Formula & Symmetry & Functional & Volume [Å³/atom] \\
\hline
RbSrCl3 & Pnma & r²SCAN+rVV10 & 33 \\
C5H2N3Cl & P1 & r²SCAN+D4 & 13 \\